Calculated properties

baddeleyite-type HfO2, O vacancy next to a W atom occupying a Hf lattice site, charge +1, spin 1/2, on the O site with 4 Hf at a mean 2.20 Å, about C1 symmetry, nucleus: Hf with 6 O at 2.04 to 2.20 Å, 3.4 Å from the atom with the most spin; DD-PBE0 on HSE06 geometries; net spin on the atom (in its Voronoi cell): -0.027 electrons
molybdenum silicide Mo3Si in No. 223, Cr atom occupying a Mo lattice site; optB86b-vdW on r²SCAN geometries (remark: not checked against measurements); solution energy (against bulk Cr and bulk Mo): 0.23 eV